GaN2Sb (P3m1), at 0.5 GPa / PET-OMat-S (machine-learned potential) / minimum optical phonon frequency ω_min at the Γ point (imaginary modes negative): 60.81 cm⁻¹
wurtzite cadmium selenide (P63mc), biaxially strained by +1.6% in the (0001) plane / PET-MAD-S 1.6 (machine-learned potential) / minimum optical phonon frequency ω_min at the Γ point (imaginary modes negative): 35.91 cm⁻¹
Co3LuP2 (P6/mmm) / PET-OMat-S (machine-learned potential) / minimum optical phonon frequency ω_min at the Γ point (imaginary modes negative): 73.43 cm⁻¹
BrH3Li4O3 (P21/m) / PBE / minimum optical phonon frequency ω_min at the Γ point (imaginary modes negative): 59.49 cm⁻¹ / average electronic part of the relative permittivity: 2.414 / isotropically averaged refractive index n(λ → ∞): 1.554